DFT results

| Crystal | Space group | Case | Theory | Remark | Electron band mass [m_e] |
|---|---|---|---|---|---|
| GeSe | R-3m, #166 | freestanding sheet, 3 layers | WC | - | 0.27 |
| PdSeO3 | C2/m, #12 | freestanding sheet, 3 layers | HISS | - | 1.01 |
| InS | R-3m, #166 | freestanding sheet, 1 layer | DFT (LDA) | - | 0.22 |
| Cd4MgSe5 | I-4, #82 | - | DFT-PBEsol | - | 0.09 |
| Lu3Li3SeS5 | Cm, #8 | - | r²SCAN+rVV10 | doubtful | 0.43 |
| InAl3Ge4O14 | R-3m, #166 | - | DFT (r2SCAN) | - | 0.29 |
| In2Al3P5 | C2 | - | DFT-PBEsol | doubtful | 0.34 |
| Ga3AlHg2Se4 | Cm, #8 | - | DFT (LDA) | - | 0.28 |
| Ga2TeSe | P6_3mc, #186 | freestanding sheet, 3 layers | HSE06+D3 | - | 0.16 |
| YAgSnTe3 | P21/m | - | DFT-PBEsol | - | 0.24 |
| InTlF3 | C2/m, #12 | - | DFT (LDA) | - | 0.48 |
| CsC2N5 | C2/c | - | DFT-PBEsol | doubtful | 5.05 |
| MgHg3S4 | P-43m | - | DFT-PBEsol | - | 0.05 |
| V2MnBr6 | C2/m | sheet, 1 layer | r²SCAN+rVV10 | not the ground state | 1.27 |
| Zn2Cd3MgS6 | P31m, #157 | - | DFT-PBEsol | - | 0.16 |
| MgCuAgI4 | I-4 | - | PBEsol+D3(BJ) | - | 0.22 |
| Hg2CdSeTe2 | C2, #5 | - | DFT-PBEsol | - | 0.49 |
| InGaSe3 | Cmc2_1, #36 | - | r²SCAN+D3(BJ) | - | 0.15 |
| Cd4ZnSe2S3 | C2, #5 | - | DFT (LDA) | - | 0.08 |
| NaCsPo | P4/nmm, #129 | - | HSEsol | - | 0.19 |
| Sr2La3ScSn2O12 | R3 | - | DFT (r2SCAN) | - | 0.60 |
| GaIn3Se3S | Pm, #6 | freestanding sheet, 1 layer | HSE06+D3(BJ) | - | 0.19 |
| BaKSb | P6_3/mmc, #194 | - | mTASK | - | 0.45 |
| BiHg6Ag2SbO12 | R-3, #148 | - | DFT (r2SCAN) | - | 0.64 |
| YPSe4 | P-1, #2 | freestanding sheet, 1 layer | HISS | - | 0.78 |
| SnAgFrCl4F2 | C2, #5 | - | HISS | - | 0.61 |
| TiZr2S4Se2 | Cm, #8 | freestanding sheet, 1 layer | rVV10 | doubtful | 0.57 |
| Sb3As5Se12 | Pm, #6 | - | SOGGA | - | 0.33 |
| SnZr2Hf2S10 | C2/m, #12 | freestanding sheet, 2 layers | DFT (r2SCAN) | - | 0.46 |
| BeTl2GeTe4 | I-42m | - | DFT (r2SCAN) | - | 0.63 |
| AgPbI3 | Cmc21 | sheet, 1 layer | DFT (LDA) | - | 0.40 |
| ZnGa2PoTe3 | Cm | - | DFT-PBEsol | doubtful: the gap is so narrow that the bands may be inverted | 0.06 |